DFT results

NH₂/NH-terminated a-Si₃N₄ (4.3 and 4.3 nm⁻², respectively) versus OH-terminated a-SiO₂ (4.1 nm⁻²), initial uptake of bis(acetylacetonato)dicarbonylruthenium with no inhibitor, precursor at 10 Pa by transition-state theory on ωB97M-V//r2SCAN+rVV10 (no better than guessing on published processes) (remark: r2SCAN+rVV10 missed its lab check on sticking probabilities; first steps on ideal surfaces, not a film's selectivity; one patch of a glass that a learned potential made; the limits are for a further step that takes 1 s or no time; the slab has a lower form; this approach missed its lab check on selectivity; uptake on Si3N4 may be too low; uptake on SiO2 is rough) → lower-bound log₁₀ uptake-rate ratio, Si₃N₄/SiO₂, at 150 °C -6.5, lower-bound log₁₀ uptake-rate ratio, Si₃N₄/SiO₂, at 250 °C -0.9, upper-bound log10 uptake-rate ratio Si₃N₄/SiO₂ at 150 °C -1.9, upper-bound log10 uptake-rate ratio Si₃N₄/SiO₂ at 250 °C 0.4